| compound | symmetry | case | functional | remark | total energy with respect to the NaCl-type structure [meV atom⁻¹] |
|---|---|---|---|---|---|
| FeO | Fm-3m | started as I4/mmm | SCAN | doubtful: it includes the strain energy of another functional's geometry | -0.38 |